Simulation summary

Task: estimate the PBEsol+DMFT result for MnPd5 intermetallic in #65.
Answer: largest persistent d-electron local moment in the paramagnet 4.147 μB and largest instantaneous d-shell magnetic moment 4.221 μB

Q: What does PBEsol+DMFT give for ZrRhPtAu in Pmmm?
A: The largest persistent d-electron local moment in the paramagnet is 0.000 μB, the largest instantaneous d-shell magnetic moment is 1.191 μB and the effective mass enhancement is 1.016.

Task: estimate the PBEsol+DMFT result for ZrPd2Ag in I4/mmm.
Answer: largest persistent d-electron local moment in the paramagnet 0.008 μB, largest instantaneous d-shell magnetic moment 0.727 μB and effective mass enhancement 1.005

Task: estimate the PBEsol+DMFT result for Fe2GaC in C2/m (remark: not the ground state).
Answer: largest persistent d-electron local moment in the paramagnet 0.698 μB, largest instantaneous d-shell magnetic moment 1.837 μB and effective mass enhancement 2.085

Q: What does PBEsol+DMFT give for V2Te in P4/nmm?
A: The largest persistent d-electron local moment in the paramagnet is 0.319 μB, the largest instantaneous d-shell magnetic moment is 1.950 μB and the effective mass enhancement is 1.319.

Task: estimate the PBEsol+DMFT result for TaMo3Ni2 intermetallic in #42.
Answer: largest persistent d-electron local moment in the paramagnet 0.138 μB, largest instantaneous d-shell magnetic moment 1.793 μB and effective mass enhancement 1.182

Q: What does PBEsol+DMFT give for Zr2Nb2CO3 in #65?
A: The largest persistent d-electron local moment in the paramagnet is 0.091 μB, the largest instantaneous d-shell magnetic moment is 1.589 μB and the effective mass enhancement is 1.087.

Q: What does PBEsol+DMFT give for cobalt nickel silicide (Co3NiSi8) in #221 (+1.5% biaxial strain parallel to (110))?
A: The largest persistent d-electron local moment in the paramagnet is 0.062 μB, the largest instantaneous d-shell magnetic moment is 1.282 μB and the effective mass enhancement is 1.089.

Q: What does PBEsol+DMFT give for TiCoNiAl in F-43m?
A: The largest persistent d-electron local moment in the paramagnet is 0.408 μB, the largest instantaneous d-shell magnetic moment is 1.592 μB and the effective mass enhancement is 1.557.

Task: estimate the PBEsol+DMFT result for Pb2NiN2 in Fmmm.
Answer: largest persistent d-electron local moment in the paramagnet 0.288 μB, largest instantaneous d-shell magnetic moment 1.068 μB and effective mass enhancement 1.416

Q: What does PBEsol+DMFT give for Ir2CoGa in P4/mmm (remark: not the ground state)?
A: The largest persistent d-electron local moment in the paramagnet is 1.056 μB, the largest instantaneous d-shell magnetic moment is 1.688 μB and the effective mass enhancement is 2.265.

Q: What does PBEsol+DMFT give for Co2GaGe in Fm-3m (+1.5% biaxial strain in the (001) plane)?
A: The largest persistent d-electron local moment in the paramagnet is 0.355 μB, the largest instantaneous d-shell magnetic moment is 1.384 μB and the effective mass enhancement is 1.666.

Q: What does PBEsol+DMFT give for Z-phase NbCrN?
A: The largest persistent d-electron local moment in the paramagnet is 0.107 μB, the largest instantaneous d-shell magnetic moment is 1.916 μB and the effective mass enhancement is 1.224.

Q: What does PBEsol+DMFT give for O1-NiO2 in P-3m1 (-1.6% uniaxial strain along [1-100])?
A: The largest persistent d-electron local moment in the paramagnet is 0.000 μB and the largest instantaneous d-shell magnetic moment is 1.189 μB.

Q: What does PBEsol+DMFT give for calcium silver rhodium hydride (CaAgRhH6) in #216?
A: The largest persistent d-electron local moment in the paramagnet is 0.000 μB and the largest instantaneous d-shell magnetic moment is 1.063 μB.

Q: What does PBEsol+DMFT give for cobalt boride (CoB) in #62 (ε_biax = +3% in the (010) plane, all other strains zero)?
A: The largest persistent d-electron local moment in the paramagnet is 0.094 μB, the largest instantaneous d-shell magnetic moment is 1.425 μB and the effective mass enhancement is 1.326.